1. VWMoRu [F-43m], (110) surface, 10.8 Å film: MS1 calculated bandgap 0.00 eV
2. MgCuSb [Cmc21], Se substituting for Sb, 1 in 8: HSE DOS within ~0.4 eV of E_F 0.138 states/eV per atom
3. Ag₂Cu₇ (100) [C2/m], 15.6 Å film: HSE DOS within ~0.2 eV of E_F 0.220 states/eV per atom
4. TiFeNiAl [F4̄3m], neutral Fe vacancy (VFe), 32-atom cell, from the pure elements: DFT-LDA (remark: doubtful: it includes the strain energy of another functional's geometry) E_form 1.06 eV
5. TiGa2 [I41/amd], (001) surface, 6.0 Å film: vdW-DF-cx (remark: doubtful: it includes the strain energy of another functional's geometry) surface energy 1.59 J/m^2
6. TiTa₃V₈ [P3m1], neutral Ta vacancy (Vac_{Ta}) (next to 1 Ta, 3 Ti and 12 V), 36-atom cell: r²SCAN+rVV10 DOS within ~0.4 eV of E_F 1.147 states/eV per atom
7. Hf₂CoNi₃Si₄ [P4̄m2], substitutional Bi impurity at the Si site (BiSi) (next to 2 Co, 2 Ni and 1 Si), 12.5% Bi: GGA-PBEsol DOS within ~0.4 eV of E_F 0.573 states/eV per atom, spin polarisation of the electronic states near the Fermi level -1.79 %, total magnetization of the cell 1.556 μB, largest atomic spin magnetic moment 0.548 μB
8. SrRuGa, (101) surface slab, about 8 Å thick (on the ordered crystal's own axes): HSE calculated bandgap 0.00 eV
9. Rh₄NiSi₂ [R3̄m]: PET-OMat-S (machine-learned potential) enthalpy of formation -0.58 eV/atom
10. YRh₅SnP₂ [P4/mmm], neutral P vacancy (VP), 36-atom cell, from the pure elements: r²SCAN+rVV10 (remark: doubtful: it includes the strain energy of another functional's geometry) E_form 3.92 eV
11. Ba2Zn3In4Sn [P-4m2], neutral Zn vacancy (5-fold site), 30-atom cell: r²SCAN DOS within ~0.4 eV of E_F 0.398 states/eV per atom
12. W₃Pt [Pm3̄n]: TPSS (remark: doubtful: it includes the strain energy of another functional's geometry) enthalpy of formation 0.03 eV/atom
13. AuBS2 [P21]: GGA-PBEsol directionally averaged hole effective mass (harmonic mean) 0.682 m0, isotropic shear modulus μ (Hill approximation) 36.21 GPa, Hill-averaged Young's modulus 91.81 GPa, ω_max(Γ) of the simulation cell 788.3 cm^-1, Poisson's ratio (Voigt–Reuss–Hill average) 0.268, polycrystalline longitudinal elastic wave velocity v_l 4.197 km/s
14. La₅Si₂Te [Fmmm], neutral Si-on-Te antisite (SiTe), 32-atom cell: HISS+SOC DOS within ~0.4 eV of E_F 0.841 states/eV per atom
15. YNiGe₂ (100) [Cmcm], 8.1 Å film: GGA-PBEsol workfunction 4.08 eV
16. NiAu5 [C2/m], (100) surface, 8.7 Å film: HSE workfunction 4.92 eV